DFT results

Calculations on Cu2CdSnO4 (space group P-3m1) (+0.75% biaxial strain in the (0001) plane) with DFT (LDA) yield a magnetic moment of 0.06 Bohr magnetons per atom. With BLYP, we obtain for tetragonal CrZrHfN3 (space group I4mm) (with the lattice vectors of CrTiHfN3) a magnetic moment of 0.41 Bohr magnetons per atom. With rVV10, we obtain for cubic MnNiS2 (space group Fd-3m) (remark: doubtful) a magnetic moment of 0.74 Bohr magnetons per atom. With hybrid DFT (HSE06), we obtain for tetragonal Bi2IrCoO6 (space group P4mm) a magnetic moment of 0.07 Bohr magnetons per atom.